DFT results

Crystal	Space group	Functional	Result
Cs₂SnP₂	Ibam	r²SCAN	enthalpy of formation -0.51 eV atom⁻¹
UCrC₂	Pnma	r²SCAN	theoretical density 11.12 g/cm3; energy above the convex hull of competing phases 15 meV per atom; cohesive energy (E_coh) 6.25 eV atom⁻¹; density of states at the Fermi energy 0.42 per eV per atom